Calculated properties

[scalar-relativistic r2SCAN] Xe + Pb system (two neutral atoms in free space), lowest electronic state found, spin-unrestricted: net number of unpaired spins (1.6 Å apart) = 2, net number of unpaired spins (1.8 Å apart) = 2, net number of unpaired spins (2 Å apart) = 2, net number of unpaired spins (2.2 Å apart) = 2, net number of unpaired spins (2.4 Å apart) = 2, net number of unpaired spins (2.6 Å apart) = 2
[DFT-PBEsol] ordered Hf₀.₅Zr₀.₅O₂ (Pc), interstitial bromine, an ordered alloy, in the lowest form on its migration path (remark: a rival form or path lies close; not checked against measurements): lowest principal value of the elastic dipole (positive if it expands the crystal) (charge +1, Fermi level at the valence band top) = 13.5 eV, middle principal value of the elastic dipole (positive if it expands the crystal) (charge +1, Fermi level at the valence band top) = 26.1 eV, highest principal value of the elastic dipole (positive if it expands the crystal) (charge +1, Fermi level at the valence band top) = 30.1 eV
[r2SCAN-D4//ωB97X-D3(BJ)] gas-phase dissociative electron attachment e⁻ + Hf(OtBu)4 → Hf(OtBu)3 + OtBu⁻ (remark: not checked against measurements): thermochemical threshold energy at 0 K = 3.30 eV
[r2SCAN+rVV10] β-Si₃N₄ (0001) with surface densities of 6.0 nm⁻² for NH₂ and 6.0 nm⁻² for NH, Mg atom (bonded to 7 C, and to N of the surface) of intact adsorbed MgCp2, coverage 0.67 per nm² (remark: partly dissociated, with a bond stretched by over 18%): shortest bond length Mg-C = 2.32 Å, longest bond length Mg-C = 2.50 Å, bond length Mg-N (to the surface) = 2.17 Å, height above the adsorbate-free surface's top heavy atom = 2.2 Å
[hybrid DFT (HSE06)] La₂NiGa₁₀ (I4/mmm), r2SCAN structure: product ρλ of resistivity and mean free path (constant mean free path, along a) = 21.8 ×10⁻¹⁶ Ω m², product ρλ of resistivity and mean free path (constant mean free path, along c) = 65.2 ×10⁻¹⁶ Ω m², product ρλ of resistivity and mean free path (constant mean free path, from the conductivity's mean over directions) = 28.0 ×10⁻¹⁶ Ω m²
[PBEsol ΔSCF on r2SCAN+rVV10 geometries] pristine MgO(100), surface Mg atom (bonded to H and 5 O; 0.1 Å above the adsorbate-free surface's top heavy atom; one of 3 alike) beside reacted trisilylamine (rearranged), coverage 0.71 per nm² (remark: its lab check passed, but had no case like this; other products may be lower): core-level Mg 2p3/2 binding-energy shift (relative to the substrate's own line) = 0.40 eV
[harmonic transition-state theory on r2SCAN+rVV10//rev-vdW-DF2] the reaction HBr* → Br* + H* on N/Ti-terminated TiN(100) (remark: the same calculation in rev-vdW-DF2 missed its lab check on barriers; no saddle was found on the path; a reactant or product has no intact minimum): log10 of the backward rate constant in s⁻¹ (300 °C, per site at unit coverages) = -0.2
[LC-ωPBE-D3(BJ)/SMD//B3LYP-D4] the aqueous oxidation of the Ge-Ge bond of Ge(GeH3)3-GeH3 (a cluster model of germanium) by HO2⁻, 3 further explicit waters, etchant at 1 mol/L, multistep oxidation (remark: this method missed its lab check): Gibbs energy of the reactant complex relative to the separated reactants (25 °C) = 14.2 kJ/mol, Gibbs energy of the intermediate relative to the separated reactants (with the bond broken and nothing in its place, 25 °C) = 90.6 kJ/mol, Gibbs energy of the second transition state relative to the separated reactants (Ge-O forms and O-O breaks, 25 °C) = 148.0 kJ/mol, Gibbs energy of the product complex relative to the separated reactants (25 °C) = -305.9 kJ/mol
[HISS] V_N near the Si₂N₂O/Si(001) interface, 0.4 Å into the Si from interface 2, at a site bonded to 3 Si (remark: one site in one model; one charge is only metastable; the carrier is trapped on other atoms nearby; the same calculation in HSE06 missed its lab check): transition level above valence band of Si (+3/+2) = -0.69 eV, transition level above valence band of Si (+2/+1) = -0.16 eV
[RPBE on rescaled r2SCAN geometries] CuAl₂ (copper dialuminide) (I4/mcm), freestanding 0.8 nm (100) film, 8 atomic layers, both faces Al-terminated and cut 1.09 Å above the next Al layer: density of states at the Fermi level = 0.238 states/(eV atom)
[DFT (r2SCAN)] amorphous InGaZnO4 (cooled at 3 K/ps), O atom (bonded to 2 In and 1 Ga; 3.15 Å from the defect) at an O vacancy (charge 0; the missing O was bonded to 2 In and 1 Zn; nearest metals In at 1.8 Å, In at 1.9 Å, Zn at 2.0 Å, Ga at 3.0 Å and Zn at 3.4 Å) (remark: such values missed their lab check; a learned potential made the glass): quadrupole coupling C_Q of ¹⁷O = 5.03 MHz, field-gradient asymmetry η = 0.26
[optB88-vdW//rev-vdW-DF2] the reaction cyclo[CH(SiI2)CHCHCHCH]* → cyclo[CH(SiI)CHCHCHCH]* + I* on Si-terminated hexagonal MoSi2(10-11) (remark: the same calculation in rev-vdW-DF2 missed its lab check; the surface itself rearranges; no saddle, as the path falls straight to the products): energy of the proposed path's top above the adsorbed reactant = 0.47 eV